First-principles data

Crystal; System; Theory; Remark; ¹¹⁵In quadrupole coupling C_Q (eQV_zz/h) [MHz]
a-InGaZnO4 model prepared by cooling at 270 K/ps; "In atom (bonded to 4 O and 1 H; to 5 O without the defect; 2.23 Å from the defect) at an O vacancy holding one H (charge +1; as H on metal; the missing O was bonded to 2 In, 1 Ga and 1 Zn; nearest metals Ga at 1.8 Å, In at 2.2 Å, In at 2.3 Å, Zn at 2.4 Å and In at 3.6 Å)"; HSE06 on r²SCAN geometries; "such values missed their lab check, which had only other elements; a learned potential made the glass; the sign means little, as η is near 1"; -129